First-principles data

Calculations on the (10-2) SbAs3Te6 surface in P21/m, No. 11 with r2SCAN+rVV10 yield an IP of 4.81 eV. With r²SCAN, we obtain for K2CeTe3O12 in R-3m a magnetic moment of 0.00 μB per atom. With r²SCAN, we obtain for ZrAl2Ge in I-4m2, No. 119 a magnetic moment of 0.00 μB per atom. With r²SCAN, we obtain for Sc4CuS2 in R-3m, No. 166 a ΔHf of -1.19 eV atom⁻¹.